Ti4C2GeSn (P-6m2) by TM (remark: doubtful: it includes the strain energy of another functional's geometry) => E$_{form}$ -0.90 eV atom⁻¹
LiZnBO$_{3}$ (P$\bar{1}$, triclinic), Si-for-B substitution (site 2 of 2), substitution level 1/8 by AM05 => theoretical largest E$_{g}$ near the Fermi energy 3.265 eV, theoretical HOMO-LUMO gap 0.000 eV
NiAs-type ScTe (P63/mmc), Sb substituting for Sc, 1 in 18 by DFT-PBEsol => average DOS within approximately ±0.4 eV of the Fermi level 0.789 states/eV per atom
CdHg$_{3}$S$_{3}$Se (Amm2, orthorhombic) by hybrid DFT (HSE06) => theoretical E$_{gap}$ 0.57 eV